formula; space group; functional; result; experiment
selenium(IV) oxide (SeO2); P212121; DFT (PBEsol); "density 4.140 g/cm³; mean distance to the nearest neighbour 1.691 Å; lattice constant a 4.293 Å; lattice constant c 7.926 Å; mean distance from the Se site to its 4 nearest neighbours 1.958 Å"; SeO2 (downeyite, P42/mbc): density = 4.161 g/cm³ (X-ray)
titanium arsenide (Ti6As); P-31m; DFT (r2SCAN); "density 4.635 g/cm³; mean distance to the nearest neighbour 2.451 Å; lattice constant a 5.274 Å; lattice constant c 5.386 Å; mean distance from the As site to its 6 nearest neighbours 2.451 Å"; -
Cu3SbTe4; C2/m; DFT (r2SCAN); "density 7.135 g/cm³; mean distance to the nearest neighbour 2.699 Å; lattice constant a 11.19 Å; lattice constant b 8.106 Å; lattice constant c 4.224 Å; β of the conventional cell 91.63 °"; -
W-Pt compound WPt; Amm2; DFT (r2SCAN); "density 20.50 g/cm³; mean distance to the nearest neighbour 2.754 Å; lattice constant a 4.489 Å; lattice constant b 8.469 Å; lattice constant c 4.844 Å; mean distance from the W site to its 12 nearest neighbours 2.789 Å"; -
scandium palladium carbide (Sc3PdC); I4/mcm; DFT (r2SCAN); "density 4.790 g/cm³; mean distance to the nearest neighbour 2.366 Å; lattice constant a 6.268 Å; lattice constant c 8.942 Å; mean distance from the C site to its 6 nearest neighbours 2.260 Å"; -
titanium silver bromide (TiAgBr6); P-1; DFT (PBEsol); "density 4.393 g/cm³; mean distance to the nearest neighbour 2.492 Å; lattice constant a 5.840 Å; lattice constant b 6.803 Å; lattice constant c 6.947 Å; mean distance from the Br site to its first shell of neighbours 2.529 Å"; -
Sn3P4; P-43m; DFT (r2SCAN); "density 4.502 g/cm³; mean distance to the nearest neighbour 2.546 Å; lattice constant a 5.615 Å; mean distance from the Sn site to its 4 nearest neighbours 2.546 Å"; -
potassium tin hydride (K2SnH6); Fm-3m; hybrid DFT (HSE06); "density 2.370 g/cm³; mean distance to the nearest neighbour 2.106 Å; lattice constant a 8.285 Å; mean distance from the Sn site to its 6 nearest neighbours 1.868 Å"; -